With r²SCAN, we obtain for CuVO3 (Im-3) (-3% biaxial strain in the (001) plane) a density of states N(E) averaged over approximately EF ± 0.4 eV of 0.454 states/eV per atom and a mean in-plane stress (negative in compression) of -16.17 GPa.
With r²SCAN, we obtain for Pt4Ni3PdAu4Al4 (I4mm) (on the lattice of Pt4Ni3PdAu4Ga4) a density of states N(E) averaged over approximately EF ± 0.4 eV of 0.342 states/eV per atom.
With HSE, we obtain for Mo2WPt6Cu3 (Cmmm) (-1% biaxial strain in the (001) plane) a density of states N(E) averaged over approximately EF ± 0.4 eV of 0.414 states/eV per atom.
With r²SCAN+D3(BJ), we obtain for ordered HfS0.4Se1.2Te0.4 (P3m1) a density of states N(E) averaged over approximately EF ± 0.4 eV of 0.178 states/eV per atom.